Simulation summary

Q: What does r²SCAN+U+rVV10 give for MnMgTlCl5 (space group C2/c, No. 15)?
A: The principal EFG component V_zz at the Mn site is -1.96 ×10²¹ V/m², the EFG asymmetry parameter η at the Mn site is 0.88, the abs(C_Q) for Mn is 15.6 MHz and the max. NQR freq. (Mn) is 4.21 MHz.

Q: What does r²SCAN+U+rVV10 give for Cs2MnCl2F2 (space group I4/mmm)?
A: The electron band mass is 0.48 m0.

Task: estimate the r²SCAN+rVV10 result for PuScRb2S4 (space group P2/m, No. 10).
Answer: energy above the convex hull 19 meV per atom, cohesion energy 4.70 eV atom⁻¹, density ρ 4.66 g cm⁻³ and formation enthalpy with spin-orbit coupling -1.961 eV atom⁻¹

Task: estimate the r²SCAN+rVV10 result for Mg2BaP2 (space group Fddd, No. 70).
Answer: energy above the convex hull 57 meV per atom, cohesion energy 3.67 eV atom⁻¹ and density ρ 3.27 g cm⁻³